CaTeO3 [P21/c]
functional: DFT (r2SCAN)
average distance from the Ca site to its 7 nearest neighbors: 2.491 Å